First-principles data

Compound  Case  Functional  Remark  Lowest segregation energy, referenced to a substitutional site in bulk Rh (negative values favour segregation) [eV]
Ru at the Σ3 (111)[1-10] symmetric tilt grain boundary in fcc Rh  one solute atom per 0.75 nm²  RPBE  the same calculation in r2SCAN missed its lab check  -0.02